First-principles data

[HSE] Al5CoTaTi (P4/mmm) (remark: not the ground state): D(E) averaged from about 0.2 eV below to about 0.2 eV above EF = 0.304 states/eV per atom, spin polarization around the Fermi energy = -21.89 %, Voigt–Reuss–Hill shear modulus = 87.28 GPa, VRH Young's modulus = 212.5 GPa, elastic modulus C11 = 198.8 GPa, elastic modulus C12 = 117.2 GPa